Calculated properties

At the rev-vdW-DF2 level, an individual Co atom on an uncovered RuAl(110) substrate shows a shortest distance to an Ru atom at the most stable adsorption site of 2.31 angstrom, a perpendicular height over the clean surface's highest atom, in the most favorable site of 1.64 angstrom, a Bader charge in the ground-state adsorption site of -0.23 e and a size of the adatom's Hirshfeld spin moment at its lowest-energy binding site of 1.94 μB.
According to DFT (PBEsol), a single Mo adatom on the Ru(0001) surface whose outermost layer is one-quarter Pb (remark: the added element's arrangement is assumed) has a dTS(ad–Ru), shortest, lowest-barrier hop of 2.13 angstrom, an adatom height at the transition state of the easiest hop, relative to the clean surface's outermost atom of 0.96 angstrom, a Bader charge at the transition state for the most favourable hop of 0.39 e and an adatom local spin magnetic moment, magnitude, by Hirshfeld analysis at the saddle of the minimum-barrier hop of 0.00 μB.